| Compound | Space group | Case | Method | Remark | Result |
|---|---|---|---|---|---|
| amorphous Si3N4 with 4.3 NH2 and 4.3 NH per nm² | - | reaction SiH2I2 → SiH2I* + I*, 1.16 nm² cell | r2SCAN+rVV10 | this method missed its lab check on barriers; its edge-sharing tetrahedra may be unusually reactive; one patch of a glass that a learned potential made; the slab has a lower form | ΔETS (vs. separated reactants) -0.12 eV |
| CN-covered Mo(111) | - | surface cell area 1.2 nm² | rev-vdW-DF2 | the surface itself rearranges; a forced packing, past saturation | electron work function at a surface coverage of 15.8 nm⁻² 8.14 eV; Bader net charge per adsorbed species (mean) at 15.8/nm² -0.94 e; electron work function at a surface coverage of 17.5 nm⁻² 8.76 eV; Bader net charge per adsorbed species (mean) at 17.5/nm² -0.86 e |
| product complex for the gas-phase protonolysis reaction MoF₅ + HCl → MoClF₄ + HF | - | multiplicity = 2 | PBE0-D3(BJ)//ωB97X-D3(BJ) | not checked against measurements | 298 K enthalpy referenced to the isolated reactants -27.6 kJ mol⁻¹ |
| otherwise H-capped GaN(0001) (in-plane strain ε = +1.5%) | - | reaction NH2* + H* → NH3(g) (recombinative desorption) at two neighbouring top atoms (Ga-NH2 and Ga-H), θ(H) = 3/4, in-plane cell area 1.08 nm² | transition-state theory on r2SCAN+rVV10 | this method missed its lab check on barriers; the products lie above the transition state | log10(k/s⁻¹) at 700 °C 6.0; log10(k/s⁻¹) at 900 °C 7.2; log10(k/s⁻¹) at 1100 °C 8.0 |
| zinc-blende boron nitride | - | native N interstitial, charge state 0, S = 1/2, approximate D2 symmetry | DD-PBE0 on HSE06 geometries | - | net spin magnetization summed over all B sites 0.10 electrons; net spin magnetization summed over all N sites 0.90 electrons |
| N vacancy in the near-interface region of a SiO₂/Si₃N₄ heterostructure | - | d = 1.8 Å from interface 1 into a-Si₃N₄, local coordination 3 × Si | HSE06 hybrid DFT | one site in one model; shallow levels aren't counted; the defect moves or rebonds away from this site | energetically favored charge state with the Fermi level at the top of the valence band of amorphous Si₃N₄ 1 e; q(EF = E_CBM), a-Si₃N₄ -1 e |
| Al(OEt)3 adsorbed on α-cristobalite SiO2(101) with 4.9 single silanols per nm² | - | coverage 0.61 per nm², intact | rev-vdW-DF2//r2SCAN+rVV10 | the same calculation in r2SCAN+rVV10 missed its lab check; counts from the monomer, though the vapour can be largely dimers | adsorption energy, defined as E(adsorbate/surface) − E(surface) − E(free adsorbate) -1.91 eV |
| monoclinic HfO2 | P21/c | Re on Hf's site, net spin 2 μB at charge -1 and 3 μB at charge -2 | HSE06 hybrid DFT | a lower electronic state was found; one charge is never the lowest (negative U); the spin is unsure; the host also self-traps holes; such energies were too low in their lab check | vertical optical emission energy, defect to valence band, charge -2 before capture 2.83 eV |
| a-InGaZnO₄ at a low density of 5.53 g/cm³ | - | O atom (bonded to 1 In, 1 Ga and 1 Zn; to 1 In, 1 Ga and 2 Zn without the defect; 3.49 Å from the defect) at interstitial H (charge +1; as a hydroxyl; nearest metals Zn at 2.3 Å, Ga at 2.5 Å, In at 2.6 Å, Zn at 2.8 Å and In at 2.9 Å) | r2SCAN meta-GGA | not checked against measurements; a learned potential made the glass; without the cell's charged background, about 0.2 eV higher per unit of positive charge; with the core hole its sign may differ | O 1s binding energy shift without final-state effects, relative to the O average in the defect-free film 0.01 eV; initial-state chemical shift of the O 1s XPS binding energy from the same atom's defect-free value 0.01 eV |
| dissociative electron capture by gaseous SnCl(NH₂) to give Sn(NH₂) + Cl⁻ | - | - | r2SCAN-D4//ωB97X-D3(BJ) | not checked against measurements | thermochemical onset at 0 K 0.56 eV |
| vapor-phase conversion of RhF₆ and AlH(CH₃)₂ into RhHF₅ and Al(CH₃)₂F by exchange of ligands | - | - | r2SCAN-D4//ωB97X-D3(BJ) | not checked against measurements; a species has a lower, rearranged form | ΔrH(298 K) -216.7 kJ mol⁻¹ |
| adsorbed Rh atom on Al/Rh-terminated RhAl(211) (CsCl type) | - | unreconstructed surface | DFT (PBEsol) | the same calculation in r2SCAN missed its lab check on pure metals' adatoms; a lower path may exist; this ideal face wouldn't be stable in equilibrium | Em⊥, migration barrier perpendicular to the [011̄] direction 2.23 eV; activation energy for diffusion perpendicular to [011̄] (formation + migration), stoichiometric crystal at 300 °C 3.45 eV |
| NH₃-aided reaction of SiF₃-N(SiH₃)₂ (SiN cluster model) with liquid water to break the Si-N bond | - | 3 additional explicit water molecules, 1 M etchant, associative mechanism | r2SCAN-D4/SMD//B3LYP-D4 | this method missed its lab check | Gibbs free energy of the reactant complex relative to the separated reactants at 25 °C 30.3 kJ mol⁻¹; ΔG of the first intermediate (adduct) vs. separated reactants at 25 °C -3.9 kJ mol⁻¹; Gibbs free energy of the second intermediate (adduct) relative to the separated reactants at 25 °C -42.7 kJ mol⁻¹; free energy of the H-transfer transition state TS3 relative to the isolated reactants at 25 °C 3.2 kJ mol⁻¹; Gibbs free energy of the third intermediate (adduct) relative to the separated reactants at 25 °C 1.1 kJ mol⁻¹; TS4 free energy referenced to the infinitely separated reactants (Si–N bond rupture and H transfer, 25 °C) -3.7 kJ mol⁻¹ |
| N on O's site in amorphous In-Zn oxide (In:Zn = 1:2) | - | at an O site originally bonded to Zn at 1.96 Å, In at 2.22 Å, In at 2.23 Å, In at 2.26 Å | HISS | a learned potential made the glass; not checked against measurements, and a related check on crystals missed; a single hole may be bound too weakly; one site in one model | effective Hubbard correlation energy U of the defect 0.25 eV |
| gaseous MoCl3Br2⁺ | - | singlet, cation of: dibromotrichloromolybdenum | B2GP-PLYP-D3(BJ)//ωB97X-D3(BJ) | a ground state's spin is unsure | Eel(S = 1) − Eel(S = 0) 0.76 eV |
| freestanding ZrO₂ membrane with (111) faces and 5 cation layers, derived from the cubic Fm-3m polymorph | - | unpassivated, symmetry enforced | r2SCAN+rVV10 | not checked against measurements; keeps its phase only while its symmetry is held | ⟨d_bond⟩ in cation layer 1 from the surface (both faces averaged) 2.198 angstrom; ⟨d_bond⟩ in cation layer 2 from the surface (both faces averaged) 2.194 angstrom; ⟨d_bond⟩ in cation layer 3 from the surface (both faces averaged) 2.201 angstrom |